Computed values

compound  space group  case  theory  remark  result
hydroxylated monoclinic ZrO2(-111), with 4.5 bridging OH per nm²  -  reaction C6H11O* + H* → C6H12O at a full inhibitor layer of 3-hexyne (bound by hexyne + H* → C6H11*; 3.0 per nm²), 1.33 nm² cell  r2SCAN+rVV10  -  Bader charge of the reacting H atom at the transition state 0.62 e; Bader charge of the reacting C atom at the transition state -0.08 e
2H-WSe<sub>2</sub>  -  H<sub>i</sub>-V<sub>Se</sub>, 2H polytype, at the measured lattice, charge +1, C3v symmetry, local vibrational mode: the highest of 2  HSE06  -  harmonic vibrational wavenumber 1048 cm⁻¹
hydroxylated (001) surface of anatase TiO<sub>2</sub> with 4.7 terminal OH groups per nm²  -  O atom (in C9H21O6Ti; bonded to 2 O) of the adsorbed product of the step O-Ti(OiPr)3* + O3 → O-Ti(OiPr)2(OCMe2-OOOH)* (earlier: Ti(OiPr)4 binds at O-H and loses OiPr as iPrOH), adsorbate coverage of 0.78 per nm²  PBEsol ΔSCF on r2SCAN+rVV10 geometries  its lab check passed, but had no case like this; the real surface's full reconstruction is left out; the product may have lower forms; less sure, as electrons probably drifted into a level that the hole pulls down  O 1s XPS peak position on a binding-energy scale zeroed at the adsorbate-free surface's vacuum level and calibrated with one measured line 539.83 eV; ΔBE(O 1s) vs. the substrate peak 4.14 eV
lone bismuth adatom on suspended monolayer 1H-WSe<sub>2</sub> with a tungsten monovacancy  -  adsorbed from above  r2SCAN+rVV10  this method missed its lab check  z coordinate relative to the sheet's mid-plane 2.84 Å
gas-phase ligand-exchange reaction SiF<sub>4</sub> + AlH(CH<sub>3</sub>)<sub>2</sub> → SiHF<sub>3</sub> + Al(CH<sub>3</sub>)<sub>2</sub>F  -  -  CCSD(T)//ωB97X-D3(BJ)  not checked against measurements  singlet TS enthalpy at 298 K with respect to the isolated reactants (step 1 of 2) -12.5 kJ mol⁻¹
the gas-phase reaction Si(NHMe)(OMe)3 → SiH(OMe)3 + HN=CH2  -  -  transition-state theory on ωB97M-V//PBE0-D3(BJ)  not checked against measurements  log10 of the high-pressure-limit rate constant in s⁻¹ at 200 °C -24.8; log10 of the high-pressure-limit rate constant in s⁻¹ at 300 °C -18.3; log10 of the high-pressure-limit rate constant in s⁻¹ at 400 °C -13.7
Si(100)-(2×1), with one H on each dimer atom  -  etch step (*Si)2(*SiH)SiH + HCl(g) → (*Si)2SiHCl + *SiH2 (HCl breaking the Si-Si dimer bond; doped with P; P in place of a subsurface Si, two bonds from the site), 1.18 nm² cell  r2SCAN+rVV10  a state is metallic, and so sensitive to the k-mesh  zero-point vibrational energy (ZPVE) correction to the barrier height from the adsorbed state -0.13 eV; vibrational zero-point correction to the saddle-point energy relative to the infinitely separated reactants -0.11 eV; vibrational zero-point correction to ΔE<sub>ads</sub> of the unreacted molecule 0.02 eV
perovskite modification of LaScO<sub>3</sub>  -  epitaxial (111) film, -2% in-plane biaxial strain, P21/c symmetry, axes a<sub>pc</sub> ≤ b<sub>pc</sub> ≤ c<sub>pc</sub>  PBEsol on r2SCAN+rVV10 geometries  not checked against measurements  mean Born effective charge Z*<sub>aa</sub> of La 3.99 e; average Born effective charge of La along the b axis 4.34 e; average Born effective charge of La along the c axis 4.34 e; mean Born effective charge Z*<sub>aa</sub> of Sc 4.08 e; average Born effective charge of Sc along the b axis 4.05 e; average Born effective charge of Sc along the c axis 4.05 e
amorphous SiO<sub>2</sub> with 4.1 OH/nm²  -  reaction Ru(dmbd)(CO)3 → Ru(dmbd)(CO)2* + CO (Ru(dmbd)(CO)3 = tricarbonyl(2,3-dimethylbutadiene)ruthenium) at a full inhibitor layer of acetic acid (bound by AcOH + OH* → C2H3O2* + H2O; 3.4 per nm²), less one molecule per cell,, 1.45 nm² periodic slab model  r2SCAN+rVV10  one patch of a glass that a learned potential made; the slab has a lower form  Bader charge of the reacting O atom at the transition state -1.67 e; Bader charge of the reacting Ru atom at the transition state 0.82 e; Bader charge of the reacting C atom at the transition state 1.16 e
gaseous Nb(C5Me5)(C7H7) (C7H7 has SMILES C1=CC=C[CH-]C=C1)  -  from the crystal with space group Pnma, 4 formula units per primitive cell, hypothetical packing copied from the Ta analogue, an ordered model of a disordered crystal  r2SCAN on an unrelaxed geometry taken from a crystal  -  energy of the S = 3/2 state relative to the S = 1/2 state 266 kJ/mol
loss of a C atom from COH* to the Al-terminated Al<sub>3</sub>Ti(110) surface, leaving OH* + C*  -  -  RPBE//rev-vdW-DF2  not checked against measurements  ΔE<sub>r</sub> (each adsorbed species calculated separately) -1.14 eV
CHCH<sub>2</sub>OH(a) → CCH<sub>2</sub>OH(a) + H(a) on the Ir(111) facet  -  -  optB88-vdW//rev-vdW-DF2  not checked against measurements  ΔE<sub>r</sub> (each adsorbed species calculated separately) -0.39 eV
an extra C atom in amorphous Ta4N5  -  in one cell, at the most stable site, with nearby atoms Ta 1.98, Ta 2.03, Ta 2.24, Ta 2.28, Ta 2.33 Å away, without zero-point energy  PBEsol on rescaled r2SCAN geometries  not checked against measurements; a learned potential made the glass  solution energy at the most stable site (per atom, from diamond) -0.10 eV
monoclinic HfO2  P21/c  Mg on Hf's site, net spin 0 μB at charge 0 and 1 μB at charge -1  r2SCAN  one charge is never the lowest (negative U); one vibration describes it poorly; such barriers missed their lab check, and real ones can be far lower  classical electron trapping barrier from configuration-coordinate potential energy curves, defect charge 0 before capture 0.00 eV
gas-phase dissociation AsHEt⁺ → AsEt⁺ + H  -  -  ωB97M-V//ωB97X-D3(BJ)  not checked against measurements  D(0 K) 3.38 eV
an isolated pair of neutral Ne and Kr atoms  -  lowest electronic state found, spin-unrestricted  scalar-relativistic r2SCAN  -  net unpaired electron count at an internuclear distance of 1.6 Å 0.00; net unpaired electron count at an internuclear distance of 1.8 Å 0.00; net unpaired electron count at an internuclear distance of 2 Å 0.00; net unpaired electron count at an internuclear distance of 2.2 Å 0.00; net unpaired electron count at an internuclear distance of 2.4 Å 0.00; net unpaired electron count at an internuclear distance of 2.6 Å 0.00